First-principles data

monoclinic MgTa$_{5}$O$_{12}$ (No. 5) was studied in r2SCAN meta-GGA, where its Ta-site bond distance averaged over the first neighbor shell equals 1.952 Å.
monoclinic ScTa$_{5}$ (No. 12) was studied in r2SCAN meta-GGA, where its Ta-site bond distance averaged over the first neighbor shell equals 3.068 Å.
Within r2SCAN meta-GGA, monoclinic NiTa$_{2}$Ge$_{2}$ (No. 12) is found to have a Ta-site bond distance averaged over the first neighbor shell of 2.803 Å.
monoclinic C$_{5}$H$_{8}$Cl$_{8}$Ta$_{2}$O$_{5}$ (No. 14) was studied in r2SCAN+D3(BJ), where its Ta-site bond distance averaged over the first neighbor shell equals 2.223 Å.